According to HSE06+D3(BJ), neutral Ta_{Mo} in VMo₂TaS₈ in Imm2 (24-atom cell, from the pure elements) (remark: doubtful: it includes the strain energy of another functional's geometry) has a defect formation energy of -0.76 eV.
At the HSE06 level, neutral Cu_{Pd} in MgPd₂Cu in P4/mmm (32-atom cell, from the pure elements) (remark: doubtful: it includes the strain energy of another functional's geometry) shows a defect formation energy of 1.02 eV.
At the HSE06 level, a neutral Kr interstitial in Cs2PdTeO6 in P-3m1 (30-atom cell, from the pure elements) (remark: doubtful: it includes the strain energy of another functional's geometry) shows a defect formation energy of 2.33 eV.
According to r²SCAN+rVV10, neutral V_{As} (site 5 of 6) in ordered In₀.₁₂₅Al₀.₈₇₅As in Pmm2 (32-atom cell, from the pure elements) has a defect formation energy of 4.64 eV.
At the PBEsol level, neutral Cu_{Ti} in MgTi₂Pt₂CuZn₂ in P4̄m2 (32-atom cell, from the pure elements) shows a defect formation energy of 1.22 eV.
At the optB88-vdW level, neutral Nᵢ in YNb₂Fe₂ in I4/mmm (25-atom cell, from the pure elements) (remark: doubtful: it includes the strain energy of another functional's geometry) shows a defect formation energy of -1.43 eV.
According to HSE06, neutral V_{In} (site 2 of 4) in ordered InP₀.₅Sb₀.₅ in P1 (32-atom cell, from the pure elements) (remark: doubtful: it includes the strain energy of another functional's geometry) has a defect formation energy of 3.30 eV.
At the HSE06 level, a neutral In interstitial in ZrPdIn5 in P4/mmm (28-atom cell, from the pure elements) (remark: doubtful: it includes the strain energy of another functional's geometry) shows a defect formation energy of 2.18 eV.